Computed values

Task: estimate the r2SCAN meta-GGA result for Ga transport along the (101̄2)/[12̄10] symmetric tilt grain boundary in hexagonal close-packed Ru (remark: this method missed its lab check).
Answer: energy change on segregation from the lowest-energy site in bulk Ru (negative if energetically favourable) -0.64 eV

Q: What does r2SCAN meta-GGA give for Sb diffusion along the coincidence interface of Ru(0001) with Ti-terminated TiN(111) (matched at 16:13 surface cells, rotated by 13.9°, TiN strained by 0.3% and 0.3%) (remark: this method missed its lab check; an idealized interface)?
A: The energy change on segregation from the lowest-energy site in bulk Ru (negative if energetically favourable) is -0.87 eV.